Formula; Space group; Case; experimental value; Theory; Result
Pb₈U₃Te₅O₃₂; P-1; -; -; HSE06; calculated band gap 3.8 eV
Mg₃ZnSe₄; Pmn2₁; temperature: 300, mass of: Se, mass: 32.1; -; Boltzmann equation in r2SCAN, with Se's mass set to 32.1; "mean lattice thermal conductivity at 300 K by the Boltzmann equation in r2SCAN, with one element's mass changed 10.47 W/(m K); lattice thermal conductivity in its best direction at 300 K by the Boltzmann equation in r2SCAN, with one element's mass changed 11.11 W/(m K); lattice thermal conductivity in its worst direction at 300 K by the Boltzmann equation in r2SCAN, with one element's mass changed 9.59 W/(m K); ratio of the best direction's lattice thermal conductivity to the worst's at 300 K by the Boltzmann equation in r2SCAN, with one element's mass changed 1.16; mean lattice thermal conductivity with one isotope of each element at 300 K by the Boltzmann equation in r2SCAN, with one element's mass changed 10.94 W/(m K); mean width of the phonons, as a share of their frequency, at 300 K by the Boltzmann equation in r2SCAN, with one element's mass changed 0.99 %"
PbGe3; P-4m2; -; -; r2SCAN+rVV10; "width of the hyperbolic range of photon energy 0.00 eV; chroma C* 2; lightness L* 72; redness a* 1; yellowness b* -2; least plasma energy over polarisations 1.70 eV"
NaSr₃(211) slab; Pm-3m; -; -; r2SCAN; work function 2.6 eV
stannite Ag₂CdGeSe₄; I-42m; -; -; r2SCAN+rVV10; magnetic moment 0.0 μB/atom
Sc₂TiO₅; Cmcm; -; -; r2SCAN+rVV10; bulk modulus 179 GPa
SrSeO₄(114) slab; I4₁/a; -; -; r2SCAN+rVV10; surface energy 0.8 J/m2
Y₂B₃C₂; Cmmm; -; -; r2SCAN, from the optical spectrum; plasma energy of the free electrons 4.73 eV
stannite Cu₂ZnGeS₄; I-42m; -; density 4.354 g/cm³ (stannite, 300 K, X-ray); r2SCAN; "density 4.41 g/cm³; energy above competing phases -1 meV/atom; cohesive energy 3.68 eV/atom"
CuPdO2; Pmna; -; -; r2SCAN; "calculated least direct gap 1.09 eV; calculated band gap with spin-orbit coupling 0.86 eV"
Ru; -; -; -; r2SCAN, with independent particles; "film's extinction coefficient k at 193 nm 2.73; film's refractive index n at 193 nm 0.75; thickness for an optical density of 3 at 193 nm 41 nm"
MgTiIn2; P4/mmm; -; -; PBEsol; magnetic moment 0.0 μB/atom